{"formula": "Al4AsSb3", "sg": "P-4m2", "xc": "PET-MAD-S 1.6 (machine-learned potential)", "bulk elastic modulus [GPa]": 54}